DFT results

Ru(Me-amd) adsorbed on Ru(10-11), Me-amd: N,N'-dimethylacetamidinate | r2SCAN+rVV10//rev-vdW-DF2 (remark: the same calculation in rev-vdW-DF2 missed its lab check) | E_form using solid Ru and CH₄, NH₃ and H₂ gases as references 3.49 eV
surface-bound Mo(CO)₅ on (001)-oriented, Mo/N-terminated beta-phase Mo₂N | rev-vdW-DF2 (remark: this method missed its lab check) | E_form using solid Mo and CH₄, H₂O and H₂ gases as references 5.66 eV
CH₂CH(CH)O on Mo(111) | RPBE//rev-vdW-DF2 (remark: the same calculation in rev-vdW-DF2 missed its lab check) | formation energy w.r.t. CH₄(g) + H₂O(g) + H₂(g) 3.50 eV
NH-precovered Rh(211) (9.4 NH per nm²) with adsorbed NH₂NH, cell cross-section 1.07 nm^2 | rev-vdW-DF2 (remark: this method missed its lab check on clean surfaces) | formation energy referenced to gas-phase NH₃ and H₂ 1.36 eV | shift in adsorption energy vs. the clean surface (positive if weaker) 1.06 eV
SiClN(CH₃)₂ on the Mo/Si-terminated (110) surface of tetragonal MoSi₂ | r2SCAN+rVV10//rev-vdW-DF2 (remark: the same calculation in rev-vdW-DF2 missed its lab check) | formation energy referenced to gas-phase CH₄, NH₃, SiH₄, HCl and H₂ -0.74 eV
Ti(cyclo[CCHCHCHCH])(N(CH3)2)3 adsorbed on Si-terminated C54-TiSi2(111) | optB88-vdW//rev-vdW-DF2 (remark: the same calculation in rev-vdW-DF2 missed its lab check; the surface itself rearranges) | E_form using solid Ti and CH₄, NH₃ and H₂ gases as references 7.99 eV
Ir(CF3C(O)CC(CF3)O) adsorbed on Ir(211) | RPBE//rev-vdW-DF2 (remark: the same calculation in rev-vdW-DF2 missed its lab check) | energy of formation from Ir(s), H₂O(g), CH₄(g), HF(g) and H₂(g) 11.60 eV
one added water molecule (whole or as two hydroxyls) in amorphous InGaZnO4 of low density (4.75 g/cm³), at a site beside a void where it rests at charge 0 as two hydroxyls, with O bonded to Zn at 2.01 Å, In at 2.29 Å, In at 2.30 Å, and O bonded to Ga at 1.91 Å, In at 2.35 Å, Fermi level at the conduction band minimum, against water vapour | DD-PBE0 (remark: a learned potential made the glass; not checked against measurements, and a related check on crystals missed; without dispersion; one site in one model) | defect formation energy, q = 0 -1.23 eV
Al(CH₃CH(CH₂)CH₃)(CH₂CHCH₂) adsorbate on NiAl(110) with mixed Al/Ni termination | r2SCAN+rVV10//rev-vdW-DF2 (remark: the same calculation in rev-vdW-DF2 missed its lab check) | E_f [reference phases: Al(s), CH₄(g), H₂(g)] 4.84 eV
substitutional Cl at the O site in a-InGaZnO with In:Ga:Zn = 1:3:6, O site with d(O–Ga) = 1.82 Å and d(O–Zn) = 1.87, 1.94 Å in the defect-free cell, ε_F at CBM, μ = ½E(Cl₂) and ½E(O₂) | HSE06 (relaxed in HSE06) (remark: a learned potential made the glass; not checked against measurements; one site in one model; the ion has left its site, so it's more like an interstitial near a neutral vacancy) | defect formation energy, q = -1 2.24 eV